MnTiO4 (P2_12_12, No. 18) by r²SCAN → bulk modulus B 234 GPa
X2-Y2SiO5 (C2/c) by r²SCAN → theoretical density 4.43 g/cm³, formation energy ΔE_cp relative to the most competing phases -36 meV atom⁻¹, cohesive energy per atom 7.04 eV per atom; vs experiment: density 4.54 g/cm³
Rb3La2AuS4 (P2_1/m, No. 11) by HSE → calculated minimum vertical gap between the valence and conduction bands 1.42 eV, calculated electronic band gap E_g with SOC included 1.32 eV
PbCu15Zn8GaSn7S32 (P1, No. 1), compare: mixture by RPBE → RPBE equilibrium volume 21.53 A^3/atom, RPBE formation energy -0.413 eV per atom
Hg4Ti6Ta4O25 (P2) by r²SCAN+U (remark: the crystal is unstable) → O2 release energy 1.36 eV per molecule
Ag8InAl6MoF32 (P-1, No. 2) by r²SCAN (remark: the magnetic order is undecided) → maximum local magnetic moment 1.67 μ_B, μ_0M_s 0.06 T, energy of the lowest non-ferromagnetic order relative to the ferromagnetic state 0.0 meV per magnetic atom
BeSiN2 (beryllium silicon nitride) (Pmc2_1, No. 26) by r²SCAN → theoretical density 3.26 g/cm³, formation energy ΔE_cp relative to the most competing phases -139 meV atom⁻¹, cohesive energy per atom 5.91 eV per atom; vs experiment: BeSiN2 (wurtzite, P63mc): density 3.12 g/cm³ (pycnometric)
Ba3MgAu4 (Cmcm) by r²SCAN → volume per atom 30 A^3/atom